DFT results

According to G0W0@r²SCAN (with r²SCAN's spin-orbit coupling added), GePO3N (P1) has a computed direct bandgap Eg,dir (G0W0 with SOC) of 7.19 eV and a smallest vertical gap minus band gap by single-shot GW including spin-orbit effects of 0.22 eV.

At the MPB, on r²SCAN+rVV10 with the gap of HSE06 level, bismuth arsenate (C2/c) shows a shortest wavelength with anomalous dispersion in a waveguide of 575 nm.

At the r²SCAN+rVV10 level, PtTe4 (R-3m) shows an enthalpy of formation of -0.11 eV atom⁻¹.

According to DFT (r2SCAN), SrAgAs (P63/mmc) has a r2SCAN-calculated ε_inf of 14.60.

According to DFT (r2SCAN), the (201) surface of LiCuFeSnS4 (Pm) has a γ_surf of 0.32 J m⁻².

At the r²SCAN+rVV10 level, K3SbSeS3 (R3c) shows a lowest optical phonon frequency at Γ of 29 cm-1, a highest Γ-point phonon frequency including LO–TO splitting of 382 cm-1 and an average frequency ω_avg of the polar lattice vibrations of 98 cm-1.

At the DFT (r2SCAN) level, Sn7GeO16 (Immm) shows a net spin moment of 0.00 μB/atom.

At the DFT (r2SCAN) level, MnP-type palladium monogermanide shows an elastic shear modulus of 53 GPa and a Young's modulus of 141 GPa.

According to DFT (r2SCAN), Al3Li (R-3m) has an elastic shear modulus of 28 GPa and a Young's modulus of 74 GPa.

At the the Bethe-Salpeter equation (on r²SCAN's bands) level, ZnCa2Sb2O8 (C2/m) (gap: G0W0) shows a S1 exciton binding energy (BSE) of 0.569 eV, an energy offset ΔE of the lowest optically bright exciton from the lowest singlet state of 343 meV, an E(first non-dark singlet) − E(S1) of 343 meV, a total oscillator strength of the first bright excitonic transition of 0.20 per nm³, a first bright exciton's oscillator strength in its most strongly absorbed polarisation of 0.6 per nm³ and a singlet–triplet energy gap ΔEST of 83.2 meV.

At the hybrid DFT (HSE06) level, CrSrF5 (C2/c) (temperature: 300) (remark: without scattering by spins) shows a lattice thermal conductivity (LTC) along the highest-LTC direction, HSE06-BTE, 300 K of 3.25 W m-1 K-1, a κL,avg (300 K, isotopically pure, BTE, HSE06) of 2.73 W m-1 K-1, a 300 K lattice thermal conductivity (LTC) along a from the Peierls–Boltzmann equation using HSE06 of 3.25 W m-1 K-1, a lattice thermal conductivity along the b axis at 300 K from the Boltzmann transport equation with HSE06 of 1.90 W m-1 K-1 and a lattice thermal cond. κ_latt ∥ c (T = 300 K, HSE06, Boltzmann eq.) of 3.07 W m-1 K-1.

At the DFT (r2SCAN) level, Cu10Zr7 (Cmce) shows a net spin moment of 0.07 μB/atom.

According to r²SCAN+rVV10, the (001) Na8CsBr surface (P4mm) has a γ_surf of 0.16 J m⁻².

According to phonons at Γ and the response to a field (r²SCAN), Na2ZnSn4Ge (Cc) (temperature: 600, bands: hse06, carriers: holes, doping: 19) has a static relative permittivity supplied to AMSET of 25.9 and an effective energy of the polar optical phonons of 12 meV.

At the r²SCAN+rVV10 level, Mo2MgN4H2 (P-3m1) shows a net spin moment of 0.00 μB/atom.

According to DFT (r2SCAN), InRhMg (I4mm) has an elastic shear modulus of 47 GPa and a Young's modulus of 123 GPa.